DFT results

Ta_V in V2AlC (P63/mmc, No. 194) was studied in RPBE on r²SCAN geometries (remark: not checked against measurements), where its solution energy of Ta relative to bulk Ta and bulk V equals 0.21 eV.

Within r²SCAN, an O atom (bonded to 3 Ga; 2.93 Å from the defect) at an O vacancy with one H 3.0 Å away (charge -1; as H on metal; the missing O was bonded to 3 Ga; the metals nearest to the vacant site are Ga at 1.0 Å, Ga at 1.8 Å, Ga at 2.5 Å, Ga at 3.0 Å and Ga at 3.2 Å) in amorphous Ga2O3 (a-Ga2O3) (remark: not checked against measurements; a learned potential made the glass; metals trap two of the electrons; includes a lasting rearrangement of the glass; without the cell's charged background, about 0.2 eV higher per unit of positive charge; with the core hole its sign may differ) is found to have an initial-state ΔBE(O 1s) vs. the O mean in the defect-free film of -0.78 eV and an O 1s BE shift (initial state only, same atom, defective minus pristine) of -0.18 eV.